MACE-MPA-0 (machine-learned potential) run on Sc2SbO2 (I4/mmm) finished: lowest optical-branch frequency at the BZ center (negative for an imaginary mode) = 67.41 cm^-1
r²SCAN run on Hf3As4 (I-43d, #220) finished: average volume per atom = 19.0 A^3/atom
PBEsol+D3(BJ) run on wurtzite ZnS (P63mc) finished: calculated min. direct gap = 2.070 eV [experiment: band gap = 3.91 eV (2H, 2 K, gap at Gamma)]
HSE run on Rh3Ti2Y (P4/mmm, #123), in the YHf2Rh3 lattice (remark: doubtful) finished: N(E) within ~0.2 eV of EF = 0.328 states/eV per atom